Simulation summary

According to HISS, the point defect Sr(Zr) in monoclinic O2Zr (M_tot = 0 μ_B at q = 0, M_tot = 1 μ_B at q = -1, metastable state at q = -1) (remark: one charge is never the lowest (negative U); one vibration describes it poorly; such values missed their lab check) has an effective phonon frequency ħΩ for charge state 0 in the 0/-1 configuration coordinate diagram of 75 meV, a Huang–Rhys factor for lattice relaxation after the charge-state change 0 → -1, evaluated in charge state -1 of 97 and an effective phonon frequency ħΩ for charge state -1 in the 0/-1 configuration coordinate diagram of 40 meV. According to DD-r²SCAN, Ni on Ti's site in anatase TiO2 in I41/amd (net spin 1 μB at charge -1 and 2 μB at charge -2) (remark: such values missed their lab check) has an effective phonon frequency ħΩ for charge state -1 in the -1/-2 configuration coordinate diagram of 54 meV, a Franck–Condon relaxation energy in charge state -2 after a vertical transition from charge state -1 of 1.21 eV, a Huang–Rhys factor for lattice relaxation after the charge-state change -1 → -2, evaluated in charge state -2 of 25, an effective phonon frequency ħΩ for charge state -2 in the -1/-2 configuration coordinate diagram of 43 meV and a PL band width W(0 K) for electron capture by the -1 state of 0.62 eV. According to r²SCAN, Ba on Hf's site next to F on O's site in monoclinic HfO2 in P21/c (on the O site with 3 Hf neighbours at a mean 2.08 Å, net spin 1 μB at charge 0 and 0 μB at charge -1) (remark: one charge is never the lowest (negative U); such values missed their lab check) has an effective phonon frequency ħΩ for charge state 0 in the 0/-1 configuration coordinate diagram of 17 meV, a Franck–Condon relaxation energy in charge state -1 after a vertical transition from charge state 0 of 1.44 eV, a Huang–Rhys factor for lattice relaxation after the charge-state change 0 → -1, evaluated in charge state -1 of 59, an effective phonon frequency ħΩ for charge state -1 in the 0/-1 configuration coordinate diagram of 21 meV and a PL band width W(0 K) for electron capture by the 0 state of 0.52 eV.